ordered Ga1.5Al0.5O3 [Cm], temperature: 300, carriers: electrons, doping: 19 / DFT-r2SCAN / AMSET electron mobility along the second-best axis at room temperature 197 cm²/(V s) / POP share of the total electron scattering rate at room temperature (pure crystal) 96 % / inverse electron lifetime due to polar phonons in the impurity-free crystal at room temperature 27.1 per ps / AMSET-calculated mobility at room temperature for an electron concentration of 10¹⁹ cm⁻³ 130 cm²/(V s) / AMSET n-type conductivity at room temperature for n = 10¹⁹ cm⁻³ 209 S/cm / n-type PF_max at room temperature (AMSET, best axis) 3.6 μW/(cm K²)